Computed values

According to r2SCAN+U, Fe₅Sn(PO₄)₆ [#146] has a C15 of 8.6 GPa. According to r2SCAN+U, Cs₂NaCrO₄ [#4] has a heat of formation of -2.01 eV/atom.